Simulation summary

r2SCAN+SOC gives electron carriers in YCuSnSe2S (space group Cmcm) a Seebeck coefficient at 300 K (doping 1e+18 per cm³) of -589 μV/K, a Seebeck coefficient at 300 K (doping 1e+19 per cm³) of -393 μV/K, a Seebeck coefficient at 300 K (doping 1e+20 per cm³) of -209 μV/K and a Seebeck coefficient at 300 K (doping 1e+21 per cm³) of -69 μV/K. HSE06+SOC predicts that holes in Ba3Zr2TiO9 (space group P-3m1) has a Seebeck coefficient at 300 K (doping 1e+18 per cm³) of 735 μV/K, a Seebeck coefficient at 300 K (doping 1e+19 per cm³) of 537 μV/K, a Seebeck coefficient at 300 K (doping 1e+20 per cm³) of 341 μV/K and a Seebeck coefficient at 300 K (doping 1e+21 per cm³) of 156 μV/K. r2SCAN+SOC predicts that p-type carriers in LaPdP (space group P63/mmc) (remark: The undoped crystal's own electrons and holes change the coefficient by 10 μV/K or more up to 10²⁰ per cm³ at 300 K, up to 10²¹ at 600 K and up to 10²¹ at 900 K, and the second set's often at heavier doping and lower temperature too. Those values, of which some even have their sign reversed, hang on the overlap, and on giving electrons and holes the same relaxation time. r2SCAN can close a real gap. HSE06 gives these bands no gap) has a Seebeck coefficient at 300 K (doping 1e+18 per cm³) of -4 μV/K, a Seebeck coefficient at 300 K (doping 1e+19 per cm³) of -4 μV/K, a Seebeck coefficient at 300 K (doping 1e+20 per cm³) of -3 μV/K and a Seebeck coefficient at 300 K (doping 1e+21 per cm³) of 10 μV/K. HSE06+SOC gives holes in BaSO4 (space group Pnma) (remark: The holes are so heavy that they may hop rather than move in bands, which the calculation assumes) a Seebeck coefficient at 300 K (doping 1e+18 per cm³) of 770 μV/K, a Seebeck coefficient at 300 K (doping 1e+19 per cm³) of 572 μV/K, a Seebeck coefficient at 300 K (doping 1e+20 per cm³) of 375 μV/K and a Seebeck coefficient at 300 K (doping 1e+21 per cm³) of 187 μV/K. r2SCAN+SOC gives p-type carriers in Mg2Rh5BeB2 (space group P4/mbm) (remark: The undoped crystal's own electrons and holes change the coefficient by 10 μV/K or more up to 10²¹ per cm³ at 300 K, up to 10²¹ at 600 K and up to 10²¹ at 900 K, and the second set's often at heavier doping and lower temperature too. Those values hang on the overlap, and on giving electrons and holes the same relaxation time. r2SCAN can close a real gap) a Seebeck coefficient at 300 K (doping 1e+18 per cm³) of 1 μV/K, a Seebeck coefficient at 300 K (doping 1e+19 per cm³) of 1 μV/K, a Seebeck coefficient at 300 K (doping 1e+20 per cm³) of 1 μV/K and a Seebeck coefficient at 300 K (doping 1e+21 per cm³) of 1 μV/K. HSE06+SOC predicts that p-type carriers in CuNbF6 (space group Fm-3m) has a Seebeck coefficient at 300 K (doping 1e+18 per cm³) of 842 μV/K, a Seebeck coefficient at 300 K (doping 1e+19 per cm³) of 644 μV/K, a Seebeck coefficient at 300 K (doping 1e+20 per cm³) of 445 μV/K and a Seebeck coefficient at 300 K (doping 1e+21 per cm³) of 245 μV/K. HSE06+SOC gives p-type carriers in LiInRh4O8 (space group F-43m) a Seebeck coefficient at 300 K (doping 1e+18 per cm³) of 763 μV/K, a Seebeck coefficient at 300 K (doping 1e+19 per cm³) of 564 μV/K, a Seebeck coefficient at 300 K (doping 1e+20 per cm³) of 367 μV/K and a Seebeck coefficient at 300 K (doping 1e+21 per cm³) of 181 μV/K. HSE06+SOC predicts that p-type carriers in AlSiO3 (space group P-31m) has a Seebeck coefficient at 300 K (doping 1e+18 per cm³) of 510 μV/K, a Seebeck coefficient at 300 K (doping 1e+19 per cm³) of 314 μV/K, a Seebeck coefficient at 300 K (doping 1e+20 per cm³) of 139 μV/K and a Seebeck coefficient at 300 K (doping 1e+21 per cm³) of 48 μV/K.